Simulation summary

InSe (indium monoselenide) (R-3, rhombohedral) / r2SCAN+rVV10 / calculated minimum direct energy gap 1.24 eV; vs observed: InSe (rhombohedral, R3m): smallest direct gap = 1.35 eV
MgHfO3 (R3c) / r2SCAN / calculated minimum direct energy gap 5.92 eV
Li13Mn4O12P7 (I-42m, tetragonal) / HSE06 / calculated minimum direct energy gap 2.46 eV / ρ 2.70 g/cm3 / ΔE vs. competing phases 45 meV atom⁻¹
Au4S3Sr (P2_1/m, monoclinic) / r2SCAN / calculated minimum direct energy gap 0.77 eV